According to HSE06, a F–Ga defect pair (FO–GaAl) in theta-Al2O3 (charge 0, spin 1/2, on the Al site with 4 O at a mean 1.77 Å and the O site with 3 Al at a mean 1.83 Å, about Cs symmetry, nucleus: Ga with 3 O at 1.87 to 1.89 Å, part of the defect and with the most spin) (remark: this charge is never the stable one) has a ⁶⁹Ga nuclear quadrupole coupling eQV_zz/h of 15.3 MHz, a quadrupole asymmetry parameter of 0.02, a spin density integrated over the atom's Voronoi cell of 0.454 electrons, a s contribution to the site's PAW-sphere spin magnetisation of 0.259 electrons and a p contribution to the site's PAW-sphere spin magnetisation of 0.108 electrons. According to r²SCAN with HSE06 band edges, substitutional Nb on the C site (NbC) in C1 N4 Si2 (Aea2) (remark: less sure for a partly filled d or f shell; the host's gap may be too narrow; this method missed its lab check) has a (2+/+) CTL above the VBM of 0.60 eV and a (2+/+) CTL below the CBM of 5.17 eV.